NaPbSeF (P4/nmm, no. 129) / PET-MAD-S 1.6 (machine-learned potential) (remark: doubtful: the cell is unstable against strain in DFT) / elastic constant C11 74.85 GPa / elastic constant C12 27.21 GPa / elastic constant C13 30.28 GPa / elastic constant C33 61.62 GPa / elastic constant C44 -99.81 GPa
CHI3 (P63), at 3 GPa / HSE06+D3 / theoretical smallest direct gap 3.034 eV / hole mass (harmonic mean over directions) 0.592 m_e